DFT results

Compound & Symmetry & Case & Functional & Result & observed \\
\hline
ordered Al$_{0.5}$Ga$_{1.5}$O$_{3}$ & R3, #146 & - & PBEsol & volume per atom 9.4 Å^3/atom & - \\
Ni12 Sb1 Sn3 & Pmm2, #25 & - & PBEsol & ΔE$_{f}$ -0.22 eV/atom & - \\
zinc-blende CdSe & - & - & PBE0 & calculated direct gap E$_{g}$,dir 2.112 eV & band gap 1.7 eV (sphalerite, 300 K, direct) \\
hexagonal Ni2In & P63/mmc & at 4 GPa & PBE & length of lattice vector a 4.282 Å; lattice constant c 5.202 Å; density ρ 9.337 g/cm^3; average nearest-neighbor distance ⟨d$_{NN}$⟩ 2.515 Å; shortest In–neighbor distance in the first coordination shell 2.472 Å; distance from In to its farthest first-shell neighbor 2.793 Å & Ni2In (P63/mmc) at ambient pressure: a = 4.189, c = 5.123 Å \\
Pb2InNbO6 & Amm2 & - & AM05 & calculated direct gap E$_{g}$,dir 2.704 eV & - \\
NbMo & Pm-3m & - & MACE-MPA-0 (machine-learned potential) & θ$_{D}$^el 361.4 K & Nb0.5Mo0.5 (alloy, bcc, Im-3m): Debye temperature 380 K (calorimetric) \\
Al2 B3 Ga1 Sb6 & P3m1, #156 & - & AM05 & ΔE$_{f}$ 0.33 eV/atom & - \\
C1 Ge3 Pb2 Si2 & Cmm2, #35 & - & PET-MAD-S 1.6 (machine-learned potential) & volume per atom 22.8 Å^3/atom & - \\